{"formula": "Ta2CuP", "sg": "P21/m", "xc": "DFT-r2SCAN", "L* value": 77, "color coordinate a*": 0.00, "CIE 1976 b* coordinate": 2, "C*ab": 2}
{"formula": "CaLaCo4B4", "sg": "P4/mmm", "xc": "DFT-r2SCAN", "L* value": 71, "color coordinate a*": 3, "CIE 1976 b* coordinate": 6, "C*ab": 7}
{"formula": "MnP-type CoP", "xc": "DFT-r2SCAN", "L* value": 75, "color coordinate a*": 0.00, "CIE 1976 b* coordinate": 8, "C*ab": 8}
{"formula": "tetragonal YIr2Ge2", "sg": "P4/nmm, No. 129", "xc": "DFT-r2SCAN", "L* value": 76, "color coordinate a*": 0.00, "CIE 1976 b* coordinate": 6, "C*ab": 6}